| Formula | Space group | Case | Theory | Remark | Result | observed |
|---|---|---|---|---|---|---|
| cubic Li6VBr8 | Fm-3m | - | rSCAN | - | maximum atom-resolved spin moment 2.661 μB | - |
| orthorhombic BaGe (barium monogermanide) | Cmcm | K_Ba center, 1 out of 16 | DFT (LDA) | - | substitution energy E_sub 1.03 eV | - |
| monoclinic Ga4Al2P5N | C2 | neutral Ga_i center, 36-atom host supercell, chemical potentials taken from the elemental phases | PET-OMAD-S (machine-learned potential) | - | ΔE_f 2.38 eV | - |
| NbV3O8 | Cmmm | neutral O vacancy (site 3 of 3), 24-atom cell, from the pure elements | DFT-r2SCAN | doubtful | ΔE_f 3.77 eV | - |
| B1 lead selenide | - | - | rSCAN | - | calculated minimum vertical band gap 0.700 eV | smallest direct gap = 0.29 eV (rocksalt, 300 K, direct) |
| monoclinic TiSnSe4 | P21/m | - | PBE+D3(BJ) | - | cell length a 8.637 Å; lattice constant b 3.688 Å; unit-cell parameter c 8.869 Å; calculated density 5.689 g/cm3; mean NN distance 2.590 Å; lattice parameter β (conventional cell) 94.54 deg | - |
| trigonal Au5CuSn6(10-10) surface | P-3m1 | 3.7 Å thick film | vdW-DF-C09 | - | N(E) within ~0.2 eV of E_F 0.567 states/eV per atom | - |
| monoclinic ordered Ge0.5Sn1.5SiN4 | Pm | - | MACE-MPA-0 (machine-learned potential) | - | volume 14.1 Å³ per atom | - |
| rhombohedral HfTa4C5 (tetratantalum hafnium pentacarbide) | R-3m | N_C center (site 1 of 3), 1 out of 20 | DFT-PBE | - | N(E) within ~0.4 eV of E_F 0.279 states/eV per atom | - |
| cubic CoFe(110) surface | Pm-3m | 7.8 Å thick film | DFT (LDA) | - | calculated electronic band gap 0.00 eV | bulk CoFe (phase not stated): band gap = 0 eV (metallic, no gap) |
| Pd (palladium) | - | (110) slab, 7.0 Å thick film | CHGNet 0.3.0 (machine-learned potential) | - | surface formation energy 1.22 J/m2 | Pd (fcc, Fm-3m): mean surface energy = 2.1 J/m² |
| wurtzite indium antimonide(11-20) surface | - | 11.7 Å thick film | DFT-PBE | - | calculated minimum vertical band gap 0.680 eV | bulk InSb (sphalerite, F-43m): band gap = 0.18 eV (at Γ) |
| monoclinic AlBAs2(110) surface | C2/m | 3.5 Å thick film | DFT-PBE | - | calculated minimum vertical band gap 0.609 eV | - |
| hexagonal BN (boron nitride) | P-6m2 | two-dimensional (2D) nanosheet, 1L | DFT (LDA) | - | ΔH_f -1.54 eV atom⁻¹ | - |
| rhombohedral Sc2O3 (scandium oxide) | R3m | (11-20) slab, 6.8 Å thick film | PW91 | - | E_vac − E_VBM 5.11 eV | - |
| monoclinic ordered Ta0.25Nb0.75As0.25P0.75 | Cm | - | PET-OMat-S (machine-learned potential) | - | bulk modulus K 183 GPa | - |